First-principles data

[r2SCAN+rVV10] hydroxylated anatase TiO2(001) with 4.7 terminal OH/nm², reaction O-H* + SiH2(NEt2)2 → O-SiH2(NEt2)* + HNEt2 (first ligand exchange), in-plane supercell area 1.28 nm² (remark: the saddle covers only a later part of the step): d(H–N) at the TS (bond formed) = 1.04 Å, d(Si–O) at the TS (bond formed) = 2.50 Å, R(O-H) in the transition-state geometry, bond broken = 1.73 Å, R(Si-N) in the transition-state geometry, bond broken = 1.89 Å, lower bound on the imaginary mode frequency at the first-order saddle point = 435 cm-1